Formula	Space group	System	Functional	Nearest-neighbor Co-As distance (charge state -1) [angstrom]	Co dopant offset from the lattice site at q = -1 [angstrom]
CuAu-ordered GaAlAs$_2$	P$\bar{4}$m2, No. 115	Co$_\text{Ga}$, an ordered alloy	r2SCAN meta-GGA	2.39	0.02